Simulation summary

Task: estimate the r2SCAN result for MgHgS2 (space group Cm).
Answer: bulk modulus 58 GPa

Task: estimate the r2SCAN result for TiNbMnRh (space group P4mm).
Answer: bulk modulus 153 GPa

Task: estimate the r2SCAN result for CaNF (space group C2/m).
Answer: bulk modulus 79 GPa

Q: What does r2SCAN give for Pd3Pt3Sn2 (space group Pmmm)?
A: The bulk modulus is 193 GPa.

Task: estimate the r2SCAN result for Cu3Zn2 (space group Fdd2).
Answer: bulk modulus 139 GPa

Task: estimate the r2SCAN result for HfCd (space group P4/nmm).
Answer: bulk modulus 88 GPa

Task: estimate the r2SCAN result for Rb2KRhH6 (space group Fm-3m).
Answer: bulk modulus 26 GPa

Q: What does r2SCAN give for Ca2ZnO3 (space group Immm)?
A: The bulk modulus is 132 GPa.

Task: estimate the r2SCAN result for La2Rh4SnAs3 (space group P-4m2).
Answer: bulk modulus 136 GPa

Q: What does r2SCAN give for CaZn3Al (space group I4mm)?
A: The bulk modulus is 62 GPa.

Q: What does r2SCAN give for La2AgAl (space group P4/mmm)?
A: The bulk modulus is 52 GPa.

Q: What does r2SCAN give for Ba2Zr6O13 (space group C2/m)?
A: The bulk modulus is 119 GPa.